We ran optB88-vdW on In substituting for Mo in NbWMo2S8 in P-6m2 (1 in 8) and found that its DOS within ~0.4 eV of EF is 0.332 states/eV per atom.

We ran DFT-PBE on the (001) surface plane of ferrite (Fe) (t_film = 11.3 Å) and found that its magnetization M is 2.5 μB/atom.

We ran SevenNet-0 (machine-learned potential) on Nb1 O4 Ru1(100) in Cmmm, #65 (t_film = 9.7 Å) and found that its specific surface energy is 1.1 J/m².

We ran PET-MAD-S 1.6 (machine-learned potential) on Ag1 Cl5 Li4 in I4/mmm, #139 and found that its formation energy from the elements is -1.8 eV per atom.

We ran MACE-MPA-0+D3(BJ) (machine-learned potential) on a sheet of GaSbSe2Te in R3m (3 layers) and found that its cleaving energy is 0.5 J/m².

When Ge1 N4 Si2(010) in P21/m, #11 (t_film = 6.0 Å) is calculated with DFT-PBEsol, the electron affinity (EA) is 4.6 eV.

When Cr5 W2(110) in C2/m, #12 (t_film = 12.0 Å) is calculated with DFT-PBEsol (remark: doubtful), the E_vac − EF is 4.5 eV.

When Co1 Mn2 Ni1 in P4/mmm, #123 is calculated with DFT-PBEsol, the lattice constant a is 2.853 angstrom, the unit-cell parameter c is 5.656 angstrom, the ρ is 8.204 g/cm3, the mean distance to the closest neighbouring atom is 2.457 angstrom and the closest atom–atom distance is 2.450 angstrom.

When Al2 Ga1 In2 Sb5 in Cm, #8 is calculated with DFT-PBE, the lattice constant a is 7.825 angstrom, the unit-cell edge length b is 4.518 angstrom and the unit-cell parameter c is 18.64 angstrom.

In experiments on MgO (Fm-3m), the ionisation energy is 6.7 eV (MIES). When wurtzite MgO(11-20) in P63mc, #186 (t_film = 9.9 Å) is calculated with DFT-HSE06, the ionization energy is 6.7 eV.

We ran DFT-PBEsol on Al1 Fe2 Mn1 in Immm, #71 (biaxially strained by +0.75% in the (100) plane ({110} in cubic notation)) and found that its lattice constant a is 3.945 angstrom, its unit-cell edge length b is 3.990 angstrom and its unit-cell parameter c is 5.628 angstrom.

We ran DFT (LDA) on Bi1 S1 Sb3 Se5 in Cm, #8 and found that its calculated band-gap energy is 0.2 eV.

When N3 Sc2 Y1 in C2/m, #12 is calculated with DFT-PBE, the lattice constant a is 17.08 angstrom, the unit-cell edge length b is 3.290 angstrom and the unit-cell parameter c is 5.716 angstrom.

When MnP-type PdGe(001) in Pnma, #62 (t_film = 6.3 Å) is calculated with PET-OMat-S (machine-learned potential), the specific surface energy is 0.9 J/m².

We ran PET-MAD-S 1.6 (machine-learned potential) on a neutral nitrogen vacancy (VN) (site 1 of 3) in C1 Hf2 N3 Zr2 in Imm2, #44 (32-atom cell, chemical potentials of the pure elements) and found that its formation energy is 3.5 eV.

Experimentally, undoped LiGaS2 (Pna21) has a band gap of 4.15 eV. When Br substituting for S in LiGaS2 in I-42d (1 in 16) is calculated with DFT-PBE, the calculated widest DOS gap near the Fermi level EF is 2.333 eV and the calculated E_LUMO − E_HOMO is 0.000 eV.

When B32 LiZn is calculated with PBE+D3(BJ) (remark: doubtful: it includes the strain energy of another functional's geometry), the formation energy from the elements is -0.2 eV per atom.

We ran DFT-PBE on cubic spinel CdIn2O4 (remark: doubtful) and found that its hole effective mass mh* harmonically averaged over directions is 2.764 m₀.

When Al2 Si2 Sr1(11-20) in P-3m1, #164 (t_film = 6.3 Å) is calculated with DFT-r2SCAN, the ionization energy is 3.8 eV.

When Co1 Fe1 Ni1 Pd1 in P31m, #157 is calculated with PET-OMat-S (machine-learned potential), the average volume per atom is 12 Å3/atom.

When Ge1 Si1 Ti1(001) in C2/c, #15 (t_film = 10.9 Å) is calculated with DFT-PBE, the E_vac − EF is 3.9 eV.

We ran DFT (LDA) on a neutral nitrogen vacancy (VN) in B1 N1 in Cmc21, #36 (in-plane strain: +1% biaxial, plane: (11-20), cell size: 32 atoms, μ_N at the N-rich limit) (remark: doubtful: it includes the strain energy of another functional's geometry) and found that its formation energy is 8.6 eV.

We ran DFT-PBEsol on Cl5 K2 Na3 in I4/mmm, #139 (remark: doubtful) and found that its hole effective mass mh* harmonically averaged over directions is 2.096 m₀.

We ran DFT-r2SCAN on Br1 Cl1 Na6 O2 in Fm-3m, #225 (remark: doubtful: it includes the strain energy of another functional's geometry) and found that its energy of mixing ΔE_mix (reference states: Na3OCl and Na3OBr, both in space group Pm-3m) is 1.047 meV/atom.

When a film with its surfaces parallel to the (110) planes of Al1 Ni1 (about 8 Å thick, with titanium in place of the outermost aluminum) is calculated with DFT-PBEsol, the E_vac − EF is 4.2 eV.

We ran DFT-PBEsol on a manganese dopant on a copper site (MnCu) in stannite Cu2ZnGeSe4 (sublattice concentration 1/8) (remark: doubtful: the moment doesn't fit the electron count, so bands are partly filled on this k-mesh) and found that its calculated E_LUMO − E_HOMO is 0.000 eV.

When Co1 Rh1 in C2/m, #12 is calculated with MACE-MPA-0 (machine-learned potential) (remark: without LO-TO splitting), the highest-frequency Γ mode without LO–TO splitting is 247 1/cm.

We ran r2SCAN+rVV10 on a neutral antimony vacancy (VSb) (4-fold site) in La1 Pd2 Sb2 in P4/nmm, #129 (supercell of 30 atoms) and found that its DOS within ~0.4 eV of EF is 0.429 states/eV per atom.

We ran PET-MAD-S 1.6+D3(BJ) (machine-learned potential) on Cd1 In2 Se4 in Aem2, #39 and found that its average volume per atom is 29 Å3/atom.

When a mercury dopant on an aluminum site (HgAl) in Al1 B1 P2 in P-4m2, #115 (sublattice concentration 1/8) is calculated with PBEsol+D3(BJ) (remark: doubtful: it includes the strain energy of another functional's geometry), the ΔE_sub is 1.8 eV.

We ran MACE-MPA-0 (machine-learned potential) on InCdAlO4 in R3m and found that its average volume per atom is 13 Å3/atom.

We ran SevenNet-l3i5+D3(BJ) (machine-learned potential) on In3GaO6 in R3 and found that its energy of mixing ΔE_mix (reference states: In2O3 and Ga2O3, both in space group R-3c) is 17.97 meV/atom.